Calculated properties

orthorhombic CdHg3Te4 (Pmn21)
functional: r2SCAN+rVV10
average volume per atom: 34.8 Å³/atom